| Crystal | Symmetry | System | Functional | Remark | Result |
|---|---|---|---|---|---|
| TlNiF3 | Pm-3m | on the lattice of TlPdF3 | LDA | - | largest local magnetic moment (spin contribution) 1.686 μB |
| Ag2CoGeSe4 | Pmn21 | spins up-up-down-down | r2SCAN | - | largest local magnetic moment (spin contribution) 2.333 μB; energy relative to the state initialized with parallel spins -6.476 meV per Co atom |
| MoSbF6 | #148 | - | LDA | - | largest local magnetic moment (spin contribution) 2.350 μB |
| Na3NiO2 | #136 | ferromagnetic | HSE06 | - | largest local magnetic moment (spin contribution) 0.933 μB |
| Pd9NiAg2 | #123 | (001) biaxial strain, ε = -1% | PBEsol | doubtful: the k-mesh, or the interpolation on it, may be too coarse | largest local magnetic moment (spin contribution) 0.797 μB |
| Rb2NiF4 | #139 | 120° spin-spiral state | PBEsol | - | largest local magnetic moment (spin contribution) 1.699 μB; energy relative to the FM-initialized state -0.526 meV per Ni atom |
| BaVS3 | #221 | - | mBEEF | doubtful | largest local magnetic moment (spin contribution) 1.423 μB |
| CsRb2MnO4 | #121 | - | HSE06 | - | largest local magnetic moment (spin contribution) 1.659 μB |